DFT results

When a full inhibitor layer of hexanethiol (bound by HexSH + OH* → C6H13S* + H2O) on amorphous HfO2 with 6.7 OH/nm² (surface cell area 1.19 nm², 4.2 molecules nm⁻²) is calculated with r2SCAN+rVV10 (remark: this method missed its lab check on layers' densities and losses; one patch of a glass that a learned potential made; the full layer is unfavourable at 200 °C and 100 Pa), the average ΔE of reaction per molecule is -0.12 eV and the reaction energy of putting back the most weakly held molecule is 0.08 eV.